Simulation summary

Within G0W0@ωB97X-D3(BJ)//ωB97X-D3(BJ), gaseous SiFCl2I (name: dichlorofluoroiodosilane) (remark: not checked against measurements) is found to have a binding energy of occupied level 11 (counted from the highest, with levels of like energy grouped) of 22.1 eV, a binding energy of occupied level 12 (counted from the highest, with levels of like energy grouped) of 25.9 eV, a binding energy of occupied level 13 (counted from the highest, with levels of like energy grouped) of 26.6 eV and a binding energy of occupied level 14 (counted from the highest, with levels of like energy grouped) of 38.0 eV.

Within G0W0@ωB97X-D3(BJ)//ωB97X-D3(BJ), gaseous GeCl3(SMe) (name: trichloro(methanethiolato)germane) (remark: not checked against measurements) is found to have a binding energy of occupied level 11 (counted from the highest, with levels of like energy grouped) of 21.4 eV, a binding energy of occupied level 12 (counted from the highest, with levels of like energy grouped) of 24.9 eV, a binding energy of occupied level 13 (counted from the highest, with levels of like energy grouped) of 25.2 eV and a binding energy of occupied level 14 (counted from the highest, with levels of like energy grouped) of 26.4 eV.

gaseous GeCl3(OH) (name: trichloro(hydroxy)germane) was studied in G0W0@ωB97X-D3(BJ)//ωB97X-D3(BJ) (remark: not checked against measurements), where its binding energy of occupied level 11 (counted from the highest, with levels of like energy grouped) equals 25.5 eV, its binding energy of occupied level 12 (counted from the highest, with levels of like energy grouped) equals 26.7 eV and its binding energy of occupied level 13 (counted from the highest, with levels of like energy grouped) equals 32.0 eV.

Within G0W0@ωB97X-D3(BJ)//ωB97X-D3(BJ), gaseous GeCl3(NCO) (name: trichloro(isocyanato)germane) (remark: not checked against measurements) is found to have a binding energy of occupied level 11 (counted from the highest, with levels of like energy grouped) of 20.4 eV, a binding energy of occupied level 12 (counted from the highest, with levels of like energy grouped) of 25.7 eV, a binding energy of occupied level 13 (counted from the highest, with levels of like energy grouped) of 26.9 eV, a binding energy of occupied level 14 (counted from the highest, with levels of like energy grouped) of 29.6 eV and a binding energy of occupied level 15 (counted from the highest, with levels of like energy grouped) of 34.7 eV.